Simulation summary

Stillinger-Weber (force field) gives HgZnTe2 (space group P-4m2) (+3% biaxial strain in the (110) plane, other dimensions held) a strain energy Es of 17.30 meV per atom and a mean in-plane stress (negative in compression) of 2.876 GPa. GGA-PBEsol predicts that Zn2CdMg3O6 (space group Cm) (-3% uniaxial strain along [010]) has a strain energy Es of 4.069 meV per atom and a uniaxial stress (+ tensile, − compressive) of -3.420 GPa. r²SCAN gives InSc4YN6 (space group Cm) (+2% biaxial strain in the (100) plane) (remark: doubtful) a strain energy Es of 10.28 meV per atom. GGA-PBEsol predicts that ordered BaZr0.5Ti0.5O3 (space group P4/mmm) (-1% biaxial strain in the (100) plane) has a strain energy Es of 3.129 meV per atom and a mean in-plane stress (negative in compression) of -3.612 GPa. PET-OMat-S (machine-learned potential) predicts that GeSiO4 (space group C2221) (-1% uniaxial strain along [001]) has a strain energy Es of 0.203 meV per atom and a uniaxial stress (+ tensile, − compressive) of -0.409 GPa. PET-OMAD-S (machine-learned potential) gives ordered GaP0.4As0.6 (space group R3m) (-4.5% biaxial strain in the (0001) plane) a strain energy Es of 47.78 meV per atom and a mean in-plane stress (negative in compression) of -8.381 GPa. CHGNet 0.3.0+D3(BJ) (machine-learned potential) predicts that HfSrO3 (space group P4/mbm) (+1.5% uniaxial strain along [110]) has a strain energy Es of 2.282 meV per atom and a uniaxial stress (+ tensile, − compressive) of 3.535 GPa. GGA-PBEsol gives rutile CoF2 (-4.5% biaxial strain in the (001) plane, other dimensions held) (remark: doubtful) a strain energy Es of 43.09 meV per atom. rVV10 predicts that Li5TaO5 (space group C2/m) (+1.5% uniaxial strain along [100]) has a strain energy Es of 0.819 meV per atom and a uniaxial stress (+ tensile, − compressive) of 2.043 GPa. GGA-PBEsol gives cubic perovskite ZrBaO3 (+2.4% uniaxial strain along [001]) a strain energy Es of 6.752 meV per atom and a uniaxial stress (+ tensile, − compressive) of 6.118 GPa. MACE-MPA-0 (machine-learned potential) gives Zn2SiO4 phase II (+3.6% uniaxial strain along [001], other dimensions held) a strain energy Es of 7.983 meV per atom and a uniaxial stress (+ tensile, − compressive) of 5.894 GPa. r²SCAN+rVV10 gives orthorhombic ZnSb (+1% uniaxial strain along [100]) a strain energy Es of 0.623 meV per atom and a uniaxial stress (+ tensile, − compressive) of 0.825 GPa. SevenNet-l3i5 (machine-learned potential) predicts that ZrCo6Ge3Si3 (space group P-6m2) (-1% biaxial strain in the (0001) plane) has a strain energy Es of 2.765 meV per atom and a mean in-plane stress (negative in compression) of -3.559 GPa. GGA-PBEsol gives ZrGe2N4 (space group R3m) (+3% uniaxial strain along [0001]) a strain energy Es of 5.492 meV per atom and a uniaxial stress (+ tensile, − compressive) of 5.028 GPa. PET-OMat-S (machine-learned potential) predicts that ordered Mg0.5Zn0.5Sn2O5 (space group Amm2) (+2% biaxial strain in the (001) plane) has a strain energy Es of 7.683 meV per atom and a mean in-plane stress (negative in compression) of 4.433 GPa. PET-OMat-S+D3(BJ) (machine-learned potential) gives HfSSe (space group P2/m) (-0.5% uniaxial strain along [001]) a strain energy Es of 0.226 meV per atom and a uniaxial stress (+ tensile, − compressive) of -0.616 GPa.